## aqueous half-reaction [Co(C6H5N3)(H2O)5]³⁺ + e⁻ ⇌ [Co(C6H5N3)(H2O)5]²⁺, ligand, in any protonation state: benzotriazole
ωB97M-V/C-PCM//B3LYP-D4 with no outer waters and a literature proton hydration energy results
remark: the same calculation in ωB97M-V/SMD missed its lab check
standard-state reduction potential referenced to SHE: 3.12 V

## the aqueous half-reaction [MoOF4(OH)]⁻ + e⁻ ⇌ [MoOF4(OH)]²⁻
ωB97M-V/SMD//B3LYP-D4 with no outer waters and a literature proton hydration energy results
remark: this method missed its lab check; the method's mean absolute error on like measurements is 0.49 V
standard-state reduction potential referenced to SHE: 0.52 V

## aqueous half-reaction [MoOF2(OH)2]⁻ + H2O + H⁺ + e⁻ ⇌ [MoF2(OH)3(H2O)]⁻
PBE0-D3(BJ)/SMD//B3LYP-D4 with no outer waters results
remark: the same calculation in ωB97M-V/SMD missed its lab check; the method's mean absolute error on like measurements is 0.38 V
standard-state reduction potential referenced to SHE: -0.63 V

## aqueous half-reaction [Cu(OH)4]⁻ + H2O + H⁺ + e⁻ ⇌ [Cu(OH)3(H2O)2]⁻
r²SCAN-D4/SMD//B3LYP-D4 with 12 explicit outer waters results
remark: the method's mean absolute error on like measurements is 0.30 V
standard-state reduction potential referenced to SHE: 1.28 V

## aqueous half-reaction [RuOF4(H2O)] + 2 H⁺ + 2 e⁻ ⇌ [RuF4(H2O)2]
ωB97M-V/SMD//B3LYP-D4 with 12 explicit outer waters results
remark: the method's mean absolute error on like measurements is 0.19 V; spin-contaminated
standard-state reduction potential referenced to SHE: 2.19 V

## aqueous half-reaction [FeF4(H2O)2]⁻ + e⁻ ⇌ [FeF4(H2O)2]²⁻
ωB97M-V/SMD//B3LYP-D4 with 12 explicit outer waters results
remark: the method's mean absolute error on like measurements is 0.19 V; a structure keeps a stray imaginary mode
standard-state reduction potential referenced to SHE: 0.16 V

## aqueous half-reaction [MoCl3(OH)(H2O)2] + e⁻ ⇌ [MoCl3(OH)(H2O)2]⁻
PBE0-D3(BJ)/SMD//B3LYP-D4 with no outer waters and a literature proton hydration energy results
remark: the same calculation in ωB97M-V/SMD missed its lab check; the method's mean absolute error on like measurements is 0.38 V
standard-state reduction potential referenced to SHE: -0.02 V

## aqueous half-reaction [MoO3(OH)]⁻ + H2O + H⁺ + e⁻ ⇌ [MoO(OH)4]⁻
ωB97M-V/C-PCM//B3LYP-D4 with no outer waters results
remark: the same calculation in ωB97M-V/SMD missed its lab check
standard-state reduction potential referenced to SHE: 0.03 V

## aqueous half-reaction [Mn(OH)3(H2O)3] + e⁻ ⇌ [Mn(OH)3(H2O)2]⁻ + H2O
ωB97M-V/SMD//B3LYP-D4 with 12 explicit outer waters results
remark: the method's mean absolute error on like measurements is 0.19 V
standard-state reduction potential referenced to SHE: 0.11 V

## the aqueous half-reaction [Cu(C2O4)2(H2O)]²⁻ + e⁻ ⇌ [Cu(C2O4)2]³⁻ + H2O, ligand, in any protonation state: oxalate
PBE0-D3(BJ)/SMD//B3LYP-D4 with 12 explicit outer waters results
remark: the method's mean absolute error on like measurements is 0.19 V
standard-state reduction potential referenced to SHE: -0.41 V

## aqueous one-electron redox couple [VOF₂(H₂O)₃]⁺, H⁺/[VF₂(OH)(H₂O)₃]⁺
r²SCAN-D4/SMD//B3LYP-D4 with 12 explicit outer waters results
remark: the method's mean absolute error on like measurements is 0.30 V
standard-state reduction potential referenced to SHE: 0.37 V

## aqueous half-reaction [Sn(C2O4)(OH)2(H2O)2] + 2 e⁻ ⇌ [Sn(C2O4)(OH)2]²⁻ + 2 H2O, ligand, in any protonation state: oxalate
ωB97M-V/SMD//B3LYP-D4 with 12 explicit outer waters plus a DLPNO-CCSD(T) correction found without them results
remark: the method's mean absolute error on like measurements is 0.09 V
standard-state reduction potential referenced to SHE: -0.34 V

## aqueous half-reaction [CeF5(H2O)2]⁻ + e⁻ ⇌ [CeF5(H2O)]²⁻ + H2O
r²SCAN-D4/SMD//B3LYP-D4 with 12 explicit outer waters results
remark: the method's mean absolute error on like measurements is 0.30 V; Ce's f orbital was held fixed, which can move it by several kJ/mol
standard-state reduction potential referenced to SHE: -0.21 V

## aqueous half-reaction [RuOF4(H2O)] + 2 e⁻ ⇌ [RuF4(OH)2]²⁻
r²SCAN-D4/SMD//B3LYP-D4 with no outer waters and a literature proton hydration energy results
remark: the same calculation in ωB97M-V/SMD missed its lab check; the method's mean absolute error on like measurements is 0.26 V
standard-state reduction potential referenced to SHE: 1.21 V

## aqueous half-reaction [MoO(OH)3(H2O)] + H2O + H⁺ + e⁻ ⇌ [Mo(OH)4(H2O)2]
ωB97M-V/SMD//B3LYP-D4 with 12 explicit outer waters results
remark: the method's mean absolute error on like measurements is 0.19 V
standard-state reduction potential referenced to SHE: -0.16 V

## aqueous half-reaction [MoOF(OH)3]⁻ + H2O + e⁻ ⇌ [MoF(OH)5]²⁻
ωB97M-V/C-PCM//B3LYP-D4 with no outer waters and a literature proton hydration energy results
remark: the same calculation in ωB97M-V/SMD missed its lab check
standard-state reduction potential referenced to SHE: -1.53 V